First-principles data

Q: What does LDA give for Ge₂Sb₂S₅ (#8)?
A: The mean bond length at the S site for 4-fold coordination is 2.663 angstrom.

Q: What does r2SCAN give for Mg₂CdZnS₂O₂ (#6)?
A: The mean bond length at the S site for 4-fold coordination is 2.428 angstrom.